DFT results

amorphous In-Ga-Zn oxide (In:Ga:Zn = 1:4:1), O atom (neighbours Ga at 1.80 Å (which has 4 O), Ga at 2.04 Å (5 O), In at 2.14 Å (6 O)), defect-free, quenched sample 1, 1 eV broadening, energy scale calibrated to ZnO's measured peak by r²SCAN with a full core hole (remark: such values missed their lab check; a learned potential made the glass) → photon energy at which the O K-edge absorption cross section first reaches 0.25 Mb 531.79 eV, spectral centroid Ec of the oxygen K-edge absorption in the range 528 to 548 eV 538.54 eV, energy of the 1st of 5 peaks in the oxygen K-edge X-ray absorption spectrum 534.5 eV, photon energy of O K-edge absorption peak 2 of 5 538.2 eV, E_peak (O K-edge absorption, peak 3 of 5) 540.0 eV, location of the 4th of 5 maxima in the O K-edge absorption cross-section 541.9 eV